First-principles data

## SrCaRuCuO$_6$ (R3, no. 146)
WC results
remark: doubtful: it includes the strain energy of another functional's geometry
energy of mixing from Ca2RuCuO6 and Sr2RuCuO6 in the R3 structure: 8.306 meV/atom